Q: What does HSE give for the ZnBeSe$_{2}$(110) surface (#26) (ZnBeSe$_{2}$-terminated, with ZnBeSe$_{2}$ beneath, from the bulk band edges)?
A: The valence band maximum below the vacuum level is 6.2 eV.

Task: estimate the r²SCAN+rVV10 result for the CuGa$_{2}$AsTe$_{2}$(100) surface (#119) (CuGa$_{2}$AsTe$_{2}$-terminated, with CuGa$_{2}$AsTe$_{2}$ beneath, from the bulk band edges).
Answer: valence band maximum below the vacuum level 4.6 eV

Task: estimate the HSE result for the Ba$_{2}$ZnS$_{3}$(013) surface (#62) (Zn-terminated, with Ba beneath, from the bulk band edges).
Answer: valence band maximum below the vacuum level 4.8 eV

Q: What does r²SCAN+rVV10 give for the wurtz-stannite AgCd$_{2}$GaSe$_{4}$(010) surface (#31) (Cd$_{2}$Se$_{2}$-terminated, with GaSe beneath, from the bulk band edges)?
A: The valence band maximum below the vacuum level is 6.0 eV.

Task: estimate the r²SCAN result for the Bi$_{2}$TiO$_{5}$(001) surface (#62) (Bi-terminated, with O and O beneath, from the bulk band edges).
Answer: valence band maximum below the vacuum level 5.0 eV

Q: What does r²SCAN give for the Ca$_{3}$WO$_{6}$(11$\bar{2}$0) surface (#148) (terminated by a half layer of O, with Ca, CaO$_{2}$, 2 O, 2 W, 2 O, CaO$_{2}$, Ca, 2 O and 2 Ca beneath, from the bulk band edges)?
A: The valence band maximum below the vacuum level is 5.9 eV.

Task: estimate the HSE result for the HgBeS$_{2}$(110) surface (#33) (BeS-terminated, with BeS beneath, from the bulk band edges).
Answer: valence band maximum below the vacuum level 6.7 eV

Task: estimate the r²SCAN result for the Mg$_{3}$Ta$_{6}$O$_{11}$(0001) surface (#164) (Mg-terminated, with Mg and 3 O beneath, from the bulk band edges).
Answer: valence band maximum below the vacuum level 3.8 eV